With HSE, we obtain for a chlorine–titanium defect pair (Cl_C–Ti_Si) in 4H-silicon carbide (P6₃mc) (4H polytype, charge -1, spin 1, on the quasi-cubic site of C and the quasi-cubic site of Si, about Cs symmetry, nucleus: Si with 4 C at 1.81 to 1.91 Å, 3.17 Å from the atom with the most spin, mean of 2 alike) a site spin magnetisation (Voronoi-cell integration) of 0.013 electrons, an integrated s spin density inside the atomic PAW sphere of 0.002 electrons, a p-orbital spin population in the atom's PAW sphere of 0.002 electrons and a d contribution to the site's PAW-sphere spin magnetisation of 0.001 electrons.

With optB88-vdW on rev-vdW-DF2 geometries, we obtain for an ordered monolayer of the amine C18H39N (R-NH2 → RNH2*, R = octadecyl) on bare Pd(111) (3.81 molecules per nm², 1 per cell) (remark: this kind of calculation missed its lab check; r2SCAN+rVV10's magnetism here may be an artefact; such changes were mostly too negative; noisy by about 0.05 eV) a WF shift vs. uncoated substrate of -2.74 eV.

Calculations on an O atom (bonded to 3 Ga; 2.55 Å from the defect) at an O vacancy (charge 0; the missing O was bonded to 2 Ga and 1 Zn; nearest metals Ga at 1.6 Å, Zn at 1.8 Å, Ga at 2.3 Å, Ga at 2.5 Å and Zn at 3.4 Å) in amorphous gallium zinc oxide with an atomic Ga:Zn ratio of 2:1 with r²SCAN (remark: such values missed their lab check; a learned potential made the glass) yield a ¹⁷O quadrupolar coupling constant C_Q of 5.70 MHz and an EFG asymmetry parameter η of 0.19.

With RPBE on r²SCAN geometries, we obtain for an Sb atom occupying an Zr site in amorphous Cu₅₀Zr₅₀ (site average) (remark: not checked against measurements; a learned potential made the glass; only 1 site gave a value) a substitutional energy with respect to bulk antimony and bulk zirconium of -0.39 eV.

With r²SCAN, we obtain for vacancy-mediated migration of zirconium in molybdenum disilicide (I4/mmm) (on the Mo sublattice, in a pair with one Mo vacancy) a Bader charge on Zr in the most stable configuration of 1.19 e, a Zr magnetic moment in the lowest-energy configuration of 0 Bohr magnetons, a relaxation volume in the lowest-energy state of 5.1 Å³, a shortest Zr-Si distance in the lowest-energy state of 2.64 angstrom and a shortest Zr-Mo distance in the lowest-energy state of 3.21 angstrom.

With HISS, we obtain for a nitrogen dopant on an oxygen site (N_O) in monoclinic zirconium oxide (P2₁/c) (O site with 3 Zr ligands, mean bond length 2.09 Å, net spin moment 0 μB when the charge is +3 and 1 μB when it is +2, metastable geometry at charge +2) (remark: one charge is never the lowest (negative U); the spin is unsure) a ΔQ in the one-dimensional configuration coordinate diagram (+3/+2) of 5.16 amu^½ Å and a maximum ionic displacement between the +3 and +2 charge states of 0.90 angstrom.

With RPBE on rescaled r²SCAN geometries, we obtain for the V_N–Cl complex in Ti₂AlN (P6₃/mmc) (remark: not checked against measurements) a log₁₀ cv for 50% Cl trapping at 100 °C (cv in vacancies per host atom) of -29.1, a log₁₀ cv for 50% Cl trapping at 400 °C (cv in vacancies per host atom) of -16.2 and a log₁₀ cv for 50% Cl trapping at 800 °C (cv in vacancies per host atom) of -10.3.

Calculations on the reaction O-SiH(NMe2)2* + NH3 → O-SiH(NH2)(NMe2)* + HNMe2 (co-reactant's ligand exchange; following O-H* + SiH(NMe2)3 → O-SiH(NMe2)2* + HNMe2; the grafted Si is bonded to one O of the surface) on SiO₂(101) surface (α-cristobalite) bearing 4.9 OH/nm² as single silanols (surface cell area 1.63 nm²) with HSE06-D3(BJ)//r²SCAN+rVV10 (remark: r2SCAN+rVV10 missed its lab check on barriers; a higher saddle may lie on the way; the saddle covers only a later part of the step; the saddle may be that of another motion) yield an activation barrier, largest rise from a minimum to a saddle of 0.71 eV and an apparent activation energy (TS relative to the separated reactants) of 0.01 eV.

With r²SCAN+rVV10//rev-vdW-DF2, we obtain for chd adsorbed on Mo(110) precovered with 8.0 Cl per nm² (1.12 nm² cell, chd: 1,3-cyclohexadiene) (remark: the same calculation in rev-vdW-DF2 missed its lab check on clean surfaces; it binds differently on the clean surface) a shift in adsorption energy vs. the clean surface (positive if weaker) of 2.60 eV.

With rev-vdW-DF2, we obtain for the reaction Ru(acac)2(CO)2(g) + Al(CH3CH(CH2)CH3)3(g) → RuAl(s) + 9/2 CH3C(CH2)CH3(g) + 6 CO(g) + 5/2 H2(g) (acac: acetylacetonate) (remark: this method missed its lab check, putting depositions too far uphill) a reaction energy without zero-point or thermal corrections of 7.86 eV, a ΔG at 200 °C with each gas at 1 bar of -1.24 eV, a ΔG at 300 °C with each gas at 1 bar of -2.90 eV and a ΔG at 400 °C with each gas at 1 bar of -4.55 eV.

Calculations on an O atom (bonded to 1 In and 2 Ga; 2.89 Å from the defect) at an O vacancy holding one H (charge -1; as H on metal; the missing O was bonded to 1 In, 2 Ga and 1 Zn; nearest metals Zn at 1.9 Å, Ga at 1.9 Å, In at 2.5 Å, Ga at 2.9 Å and Ga at 3.1 Å) in amorphous InGaZnO4 with HSE06 on r²SCAN geometries (remark: such values missed their lab check; a learned potential made the glass; it may ionize in a larger cell; metals trap two of the electrons, and in HSE06 such forms are almost never as stable as charge +1; includes a lasting rearrangement of the glass) yield a ¹⁷O quadrupolar coupling constant C_Q of 5.02 MHz.

With r²SCAN, we obtain for an O atom (neighbours Zn at 1.93 Å (which has 4 O), In at 2.10 Å (5 O), In at 2.18 Å (6 O), In at 2.22 Å (6 O)) in amorphous In-Ga-Zn-O (In:Ga:Zn = 3:1:1) (melt-quench model no. 5, without defects) (remark: not checked against measurements; a learned potential made the glass) an initial-state ΔBE(O 1s) vs. the O mean in the defect-free film of 0.25 eV.